[PBEsol on rescaled r2SCAN geometries] Al in Fm-3m, P trapped at a vacancy, vacancies in equilibrium, under 1 bar of P2, if no compound forms (remark: not checked against measurements; beyond the dilute limit, so only a formal value): log₁₀ c_eq (dissolved P atoms per host atom, T = 100 °C) = 6.6, log₁₀ c_eq (dissolved P atoms per host atom, T = 400 °C) = 2.4, log₁₀ c_eq (dissolved P atoms per host atom, T = 800 °C) = 0.5
[r2SCAN] tetragonal dititanium nitride (Ti2N) in P4_2/mnm, no. 136, P interstitial, P takes a site of N and pushes that atom out, under 1 bar each of PH3 and H2, if no compound forms (remark: not checked against measurements; the lowest interstitial has a host atom off its site, which may take a high barrier to reach; in the undisturbed crystal it would dissolve less, bind to vacancies more strongly and perhaps move faster): log₁₀ c_eq (dissolved P atoms per host atom, T = 100 °C) = -6.6, log₁₀ c_eq (dissolved P atoms per host atom, T = 400 °C) = -3.3
[PBEsol on rescaled r2SCAN geometries] cubic tungsten (W) in Pm-3n, no. 223, P interstitial, under 1 bar of P2, if no compound forms (remark: not checked against measurements): log₁₀ c_eq (dissolved P atoms per host atom, T = 100 °C) = -40.1, log₁₀ c_eq (dissolved P atoms per host atom, T = 400 °C) = -24.5, log₁₀ c_eq (dissolved P atoms per host atom, T = 800 °C) = -17.2
[PBEsol on rescaled r2SCAN geometries] orthorhombic titanium monosilicide (TiSi) in Pnma, no. 62, P interstitial, under 1 bar each of PH3 and H2, if no compound forms (remark: not checked against measurements): log₁₀ c_eq (dissolved P atoms per host atom, T = 100 °C) = -33.9, log₁₀ c_eq (dissolved P atoms per host atom, T = 400 °C) = -18.6, log₁₀ c_eq (dissolved P atoms per host atom, T = 800 °C) = -11.4